Simulation summary

formula  system  method  remark  Al-H distance in the transition state (breaking bond) [Å]  magnitude of the transition state's imaginary frequency (rigid slab) [cm-1]  net Bader charge on the adsorbate in the transition state [e]  zero-point correction to the forward barrier [eV]
the reaction AlH3(N(CH3)3)* → AlH2(N(CH3)3)* + H* on Al/Ni-terminated NiAl(110) precovered with 0.6 iPr-amd per nm²  1.64 nm² cell, iPr-amd: N,N'-diisopropylacetamidinate  rev-vdW-DF2  -  2.40  272  0.34  -0.05
the reaction AlH2(acac)* → AlH(acac)* + H* on Pt(111)  acac: acetylacetonate  rev-vdW-DF2  the saddle is mainly another motion than the bond's breaking  1.65  115  0.09  -0.02